Simulation summary

Q: What does PBEsol give for trigonal BaSrMg2P2H2 (P3m1, #156) (superlattice with 1/1 periodicity)?
A: The bulk modulus is 45 GPa.

Q: What does PBEsol give for tetragonal intermetallic MgTaPtAu (P4mm, #99) (superlattice with 1/1 periodicity)?
A: The bulk modulus is 157 GPa.

Q: What does PET-MAD-S 1.6+D3(BJ) (machine-learned potential) give for monoclinic SrY2Se2S2 (P2, #3) (superlattice with 2/2 periodicity)?
A: The bulk modulus is 46 GPa.

Q: What does MACE-MPA-0 (machine-learned potential) give for Hf3Zr3FeSe2 (P31m) (2 + 2 superlattice)?
A: The bulk modulus is 147 GPa.

Q: What does MACE-MPA-0 (machine-learned potential) give for monoclinic RhSnS (rhodium tin sulfide) (P2_1/c, #14)?
A: The bulk modulus is 119 GPa.

Q: What does SevenNet-l3i5 (machine-learned potential) give for monoclinic intermetallic Zr3Pt2Ni (P2_1/m, #11)?
A: The bulk modulus is 146 GPa.

Task: estimate the MACE-MPA-0 (machine-learned potential) result for Sc3TiPt2 (P4/mmm).
Answer: bulk modulus 108 GPa

Task: estimate the PET-MAD-S 1.6 (machine-learned potential) result for Ag4PtAu (P-3m1) (1 + 1 superlattice).
Answer: bulk modulus 116 GPa

Task: estimate the PET-MAD-S 1.6 (machine-learned potential) result for orthorhombic intermetallic CuIrAl10 (Pmmm, #47) (superlattice with 1/1 periodicity).
Answer: bulk modulus 99 GPa

Q: What does MACE-MPA-0 (machine-learned potential) give for tetragonal intermetallic Hf2Zr2MnFe3 (P4/mmm, #123) (superlattice with 4/4 periodicity)?
A: The bulk modulus is 139 GPa.

Q: What does PBEsol give for orthorhombic CoNi3Se2S2 (Cmm2, #35) (superlattice with 1/1 periodicity)?
A: The bulk modulus is 56 GPa.

Q: What does PBEsol give for tetragonal intermetallic YbPdPtPb (P4/mmm, #123) (superlattice with 1/1 periodicity)?
A: The bulk modulus is 100 GPa.

Q: What does SevenNet-l3i5 (machine-learned potential) give for monoclinic Ba2ZnHgO4 (barium zinc mercury oxide) (P2/m, #10) (superlattice with 1/1 periodicity)?
A: The bulk modulus is 43 GPa.

Q: What does MACE-MPA-0 (machine-learned potential) give for Hf4V (C2/m)?
A: The bulk modulus is 103 GPa.

Q: What does r²SCAN give for tetragonal intermetallic Mg2Cd2CoCu3 (P4mm, #99) (superlattice with 1/1 periodicity)?
A: The bulk modulus is 85 GPa.

Task: estimate the PBEsol result for tetragonal CuNiO2 (copper nickel oxide) (P-4m2, #115) (superlattice with 2/2 periodicity).
Answer: bulk modulus 186 GPa